Simulation summary

the Os + Pt system (two neutral atoms in free space) (energies in the center-of-mass system, classical scattering by the repulsive branch of the lowest state identified) was studied in scalar-relativistic CCSD(T) (remark: not checked against measurements; less sure, as one determinant describes the pair poorly), where its MTCS at 100 eV equals 5.32 Å² and its MTCS at 300 eV equals 3.67 Å².
Within scalar-relativistic CCSD(T), the H + He system (two neutral atoms in free space) (energies in the center-of-mass system, classical scattering by the repulsive branch of the lowest state identified) (remark: not checked against measurements) is found to have a MTCS at 100 eV of 0.119 Å² and a MTCS at 300 eV of 0.0329 Å².
the He + F system (two neutral atoms in free space) (energies in the center-of-mass system, classical scattering by the repulsive branch of the lowest state identified) was studied in scalar-relativistic LDA (remark: not checked against measurements), where its MTCS at 100 eV equals 0.587 Å², its MTCS at 300 eV equals 0.271 Å², its MTCS at 1000 eV equals 0.0910 Å² and its MTCS at 3000 eV equals 0.0245 Å².
Within scalar-relativistic PBE0, the P + Nb system (two neutral atoms in free space) (energies in the center-of-mass system, classical scattering by the repulsive branch of the lowest state identified) (remark: not checked against measurements) is found to have a MTCS at 100 eV of 3.84 Å², a MTCS at 300 eV of 2.32 Å², a MTCS at 1000 eV of 1.13 Å² and a MTCS at 3000 eV of 0.541 Å².
an isolated pair of neutral La atoms (lowest electronic state found, classical scattering by the repulsive part of the potential, by centre-of-mass energy) was studied in scalar-relativistic ωB97M-V (remark: not checked against measurements), where its MTCS at 100 eV equals 6.46 Å², its MTCS at 300 eV equals 4.00 Å², its MTCS at 1000 eV equals 2.15 Å² and its MTCS at 3000 eV equals 1.15 Å².
the O + Cr system (two neutral atoms in free space) (energies in the center-of-mass system, classical scattering by the repulsive branch of the lowest state identified) was studied in scalar-relativistic CCSD(T) (remark: not checked against measurements), where its MTCS at 100 eV equals 1.96 Å², its MTCS at 300 eV equals 1.17 Å², its MTCS at 1000 eV equals 0.579 Å² and its MTCS at 3000 eV equals 0.242 Å².
the Si + Ca system (two neutral atoms in free space) (energies in the center-of-mass system, classical scattering by the repulsive branch of the lowest state identified) was studied in scalar-relativistic r²SCAN (remark: not checked against measurements), where its MTCS at 100 eV equals 3.34 Å², its MTCS at 300 eV equals 1.85 Å², its MTCS at 1000 eV equals 0.791 Å² and its MTCS at 3000 eV equals 0.343 Å².
an isolated pair of neutral Si and Fe atoms (lowest electronic state found, classical scattering by the repulsive part of the potential, by centre-of-mass energy) was studied in scalar-relativistic Hartree-Fock (remark: not checked against measurements), where its MTCS at 100 eV equals 2.99 Å², its MTCS at 300 eV equals 1.76 Å², its MTCS at 1000 eV equals 0.845 Å² and its MTCS at 3000 eV equals 0.384 Å².